* bare W(110), reaction [C8H20NSi]* + HfCp(NMe2)3 → NMe2* + [C8H20NSi]Hf(C5H5)(NMe2)2* (HfCp(NMe2)3 = (cyclopentadienyl)tris(dimethylamido)hafnium) at a full inhibitor layer of butyl(dimethylamino)dimethylsilane (bound by SiMe2(nBu)(NMe2) → SiC8H20N* + ½ H2; 2.0 per nm²), 1.48 nm² cell: r2SCAN+rVV10 (remark: not checked against measurements; a structure isn't fully relaxed; from a constrained structure, not a true saddle) TS energy relative to separated reactants 3.52 eV, transition-state energy relative to the adsorbed state 4.52 eV
* amorphous SiO2 with 4.1 OH per nm², reaction O-H* + MoO2Cl2 → O-MoO2Cl* + HCl at a full inhibitor layer of CF3COOH (bound by CF3COOH + OH* → C2O2F3* + H2O; 3.4 per nm²), 1.45 nm² cell: r2SCAN+rVV10 (remark: not checked against measurements; one patch of a glass that a learned potential made; the slab has a lower form) TS energy relative to separated reactants 0.85 eV, transition-state energy relative to the adsorbed state 1.38 eV, reaction energy to the adsorbed products, relative to the separated reactants 0.34 eV, overall reaction energy, separated reactants to separated products 0.62 eV
* amorphous Si3N4 film surface with NH2 and NH site densities of 4.3 and 4.3 nm⁻², respectively, reaction Mo(CO)6 → Mo(CO)5* + CO at a full inhibitor layer of 2,2,6,6-tetramethyl-3,5-heptanedione (enol) (bound by Hthd + NH2* → C11H19O2* + NH3; 1.7 per nm²), lateral cell area: 1.16 nm²: optB88-vdW//r2SCAN+rVV10 (remark: not checked against measurements; from a constrained structure, not a true saddle; its edge-sharing tetrahedra may be unusually reactive; one patch of a glass that a learned potential made; the slab has a lower form) TS energy relative to separated reactants 5.04 eV, transition-state energy relative to the adsorbed state 5.63 eV, transition-state energy difference between the inhibited and uninhibited surfaces (inhibited − uninhibited, each at its best site) 4.61 eV
* bare Ru(0001), reaction H2 → H* + H*, 1.01 nm² cell: RPBE//r2SCAN+rVV10 (remark: r2SCAN+rVV10 missed its lab check on barriers) TS energy relative to separated reactants -0.24 eV
* amorphous Al2O3 with 7.2 OH per nm², reaction O-[C4H12NSi]* + WF6 → O-WF5* + [C4H12NSi]F at a full inhibitor layer of bis(dimethylamino)dimethylsilane (bound by SiMe2(NMe2)2 + H* → SiC4H12N* + C2H7N; 1.8 per nm²), less one molecule per cell,, 1.11 nm² cell: HSE06-D3(BJ)//r2SCAN+rVV10 (remark: not checked against measurements; an unconfirmed saddle; one patch of a glass that a learned potential made; other bonds change too; the slab has a lower form) TS energy relative to separated reactants -0.22 eV, transition-state energy relative to the adsorbed state 0.83 eV
* non-crystalline HfO2, reaction Hf-O + NH3 → Hf-NH2 + H-O of one molecule with one Hf-O bond, single representative site, r(Hf–O) = 2.2 Å, 6 O on the attacked Hf, 4 Hf on the leaving O, angles to the bond 99°/102°/105°: r2SCAN on r2SCAN+rVV10 geometries (remark: barely checked against measurements; a learned potential made the glass; other bonds change too; probably about 0.2 eV too low, to judge by coupled cluster on molecules; the search is unsure in glasses with a metal; the attacked bond doesn't fully break) transition-state energy relative to the gas-phase molecule and pristine glass 2.88 eV
* TiN(100) (clean surface), reaction [C5H7O2]* + Ru(chd)(CO)3 → [C5H7O2]Ru(chd)(CO)2* + CO (Ru(chd)(CO)3 = tricarbonyl(1,3-cyclohexadiene)ruthenium) at a full inhibitor layer of acetylacetone (enol) (bound by Hacac → C5H7O2* + ½ H2; 3.4 per nm²), less one molecule per cell,, lateral cell area: 1.78 nm²: rev-vdW-DF2//r2SCAN+rVV10 (remark: not checked against measurements; from a constrained structure, not a true saddle) TS energy relative to separated reactants 2.27 eV